Calculated properties

With PBEsol ΔSCF on r²SCAN+rVV10 geometries, we obtain for an O atom (bonded to H and C, and to Hf of the surface; donating an H bond to F) of intact adsorbed MeOH on amorphous HfO2 with 6.7 F atoms/nm² (at a coverage of 0.84/nm²) (remark: its lab check passed, but had no case like this; one small patch, and a learned potential made the glass; the surface is metastable, as it has a lower form; a bond of the surface opens) an O 1s binding energy (referenced to the vacuum level of the adsorbate-free surface, calibrated to one measured line) of 539.53 eV and an O 1s binding energy shift relative to the substrate peak of 3.75 eV. Calculations on a surface O atom (bonded to H and Si, and to Sc of the adsorbate; level with the adsorbate-free surface's top heavy atom) beside the adsorbed product of the step O-Sc(C5H5)2* + O3 → O-Sc(C5H5)(C5H5O3)* (earlier: ScCp3 binds at O-H and loses Cp as CpH) on α-cristobalite SiO2(101) surface with 4.9 single silanol groups per nm² (at a coverage of 0.61/nm²) with r²SCAN ΔSCF on r²SCAN+rVV10 geometries (remark: its lab check passed, but had no case like this; the product may have lower forms) yield an O 1s binding energy (referenced to the vacuum level of the adsorbate-free surface, calibrated to one measured line) of 539.65 eV, an O 1s binding energy shift relative to the substrate peak of 1.67 eV, an initial-state contribution to the O 1s core-level shift relative to the substrate peak of 1.52 eV and a core-hole screening contribution to the O 1s BE shift relative to the substrate signal of 0.15 eV.